* tetragonal intermetallic Au2AgIn in I-4m2: DFT-HSE06 calculated band gap 0.00 eV